Simulation summary

| crystal | symmetry | case | functional | remark | result |
|---|---|---|---|---|---|
| AuAg2In intermetallic | I-4m2 | - | GGA-PBEsol | - | formation energy per atom -0.12 eV atom⁻¹ |
| KZrF5 | Immm | (001) surface, 4.6 Å film | GGA-PBEsol | - | IP 9.04 eV |
| ScGe2TaO8 | I-4m2 | - | LDA | doubtful: it includes the strain energy of another functional's geometry | formation energy per atom -2.69 eV atom⁻¹ |
| Ba4SnPbBi5 intermetallic | Pm | - | GGA-PBEsol | - | bulk modulus B0 35 GPa |
| zirconium tin sulfide (ZrSnS4) | P21/m | freestanding sheet, 1L nanosheet | TASK | - | CBM depth below vacuum 4.97 eV |
| Ir3Ni intermetallic | P-6m2 | (11-20) face, 6.7 Å thick film | GGA-PBEsol | - | work function Φ 4.99 eV |
| Rb2Ba2AsSb | P4mm | - | PET-OMat-S (machine-learned potential) | - | volume per atom 48.9 Å^3/atom |
| potassium tin hydride (KSnH) | P21/m | (010) face, 6.9 Å thick film | GGA-PBEsol | - | CBM depth below vacuum 1.65 eV |
| Mn2Pd3 intermetallic | I4/mmm | - | r²SCAN+rVV10 | not the ground state | formation energy per atom -0.44 eV atom⁻¹ |
| barium copper gallium sulfide (BaCu2GaS4) | I-42m | (100) face, 6.3 Å thick film | r²SCAN | - | work function Φ 5.30 eV |
| CdSn2Te3 | I4/mmm | Bi substituting for Sn, 1 in 10 | LDA | doubtful: it includes the strain energy of another functional's geometry | substitution energy E_sub 0.23 eV |
| Al3In3P4As2 | P3m1 | Si(P) defect (site 4 of 4), 1 of 12 replaced | HSE | - | calculated largest Eg near the Fermi energy 1.510 eV; calculated HOMO-LUMO energy gap ΔEHL 0.000 eV |
| MnCo3Al4 intermetallic | P4/mmm | (110) face, 8.0 Å thick film | r²SCAN | - | total magnetic moment per atom 0.52 μB per atom |
| GeSi4C2 | Cm | Al(Si) defect (site 5 of 8), 1 of 24 replaced | r²SCAN+SOC | doubtful: it includes the strain energy of another functional's geometry | substitution energy E_sub 0.78 eV |
| Mg5Pd | P4/mmm | - | HSE | - | calculated E_gap 0.00 eV |
| Cr4Fe intermetallic | C2/m | - | TM | doubtful: it includes the strain energy of another functional's geometry | formation energy per atom 0.09 eV atom⁻¹ |
| PtNi5Al6 intermetallic | Cmmm | (010) face, 6.2 Å thick film | HSE | - | average DOS within approximately ±0.2 eV of the Fermi level 0.317 states/eV per atom |
| CuBaPS4 | I-4 | (100) face, 10.1 Å thick film | r²SCAN | - | γ_surf 0.19 J/m² |
| TaSeTe | P3m1 | - | rVV10 | - | average DOS within approximately ±0.2 eV of the Fermi level 0.662 states/eV per atom; ⟨vF⟩ 4.444 10⁵ m/s |
| BaYCuSe3 | P21/m | - | GGA-PBEsol | - | lowest Γ-point phonon frequency excluding acoustic modes (imaginary reported as negative) 45.84 cm^-1 |
| YGa3As2N2 | Pmm2 | - | mBEEF | doubtful: it includes the strain energy of another functional's geometry | ΔH_mix relative to YGa3N4 (Pmm2) and YGa3As4 (Pmm2) 138.8 meV atom⁻¹ |
| cesium thallium chloride (Cs2TlCl5) | I4mm | - | r²SCAN | - | electron effective mass 0.70 mₑ |
| BaPdInSn2 | I4mm | (100) surface, 4.8 Å film | HISS | - | calculated E_gap 0.00 eV |
| Cs2N3Br | P4/mbm | - | GGA-PBEsol | - | electron effective mass 0.69 mₑ |
| ordered Mn3Ge0.5Sn0.25Si0.25 | Fm-3 | - | r²SCAN+rVV10 | doubtful: the cells may be in different spin or electronic states, so their differences needn't come from the stated change | ΔH_mix relative to Mn6GeSi (Pm-3) and Mn6GeSn (Pm-3) -36.78 meV atom⁻¹ |
| yttrium tin sulfide (Y5SnS4) | I4/m | Se(S) defect, 1 of 12 replaced | PET-OMat-S (machine-learned potential) | - | substitution energy E_sub 0.37 eV |
| cubic CdMn7O12 | - | neutral Va(Mn) defect (4-fold site), vs. pure elements, 40 atoms/cell | N12 | doubtful: it includes the strain energy of another functional's geometry | formation energy 2.81 eV |
| HfZr4Zn3 intermetallic | P4/mmm | - | r²SCAN | doubtful: it relaxed to a cell whose proportions differ from the given one's by over 8% | average DOS within approximately ±0.4 eV of the Fermi level 0.745 states/eV per atom |
| iron silicide (Fe2Si) | P-3m1 | Ge(Si) defect, 1 of 12 replaced | HSE | - | average DOS within approximately ±0.4 eV of the Fermi level 0.361 states/eV per atom; degree of spin polarisation around EF -29.55 %; M_tot per cell 53.29 μ_B; maximum spin magnetic moment on a single atom 2.972 μ_B |
| scandium chromium oxide (ScCrO4) | Cmcm | Mo(Cr) defect, 1 of 6 replaced | GGA-PBEsol | - | substitution energy E_sub -0.46 eV |
| GaSe2 | P-1 | sheet, 4 layers | rVV10 | - | CBM depth below vacuum 4.56 eV |
| TaW2Mo intermetallic | P4mm | (110) face, 9.0 Å thick film | HSE | doubtful: it includes the strain energy of another functional's geometry | γ_surf 3.45 J/m² |